Compound & Case & Functional & Remark & Result \\
\hline
an isolated pair of neutral Cr and Tl atoms & lowest electronic state found, spin-unrestricted & scalar-relativistic LDA & unlike r2SCAN's & 2M_S at R = 1.1 Å 1; 2M_S at R = 1.2 Å 3; 2M_S at R = 1.3 Å 3; 2M_S at R = 1.6 Å 3 \\
an extra Na atom in densified amorphous SiO2 & Fermi level at mid-gap & r²SCAN & not checked against measurements; the glass is a bond-switching model & preferred charge state 1 e \\
fully strained (unrelaxed in-plane) epitaxial Zn layer on Ta(110) & - & r²SCAN+rVV10 & - & lower principal misfit strain (positive if stretched) (against its own hcp (0001)) 3.7 %; higher principal misfit strain (positive if stretched) (against its own hcp (0001)) 27.0 %; in-plane misfit strain with respect to bcc (110) of the same atomic volume (positive in tension) 7.9 % \\
atomic Cl adsorbed on Si/Ti-terminated Ti5Si3(0001) & - & r²SCAN+rVV10//rev-vdW-DF2 & the same calculation in rev-vdW-DF2 missed its lab check; run without spin, with rev-vdW-DF2's change with spin added; the program warned about an electronic state & ΔE$_{ads}$ (negative for stable adsorption) -5.22 eV; reaction energy of formation from gaseous HCl and gaseous H$_2$ -2.96 eV \\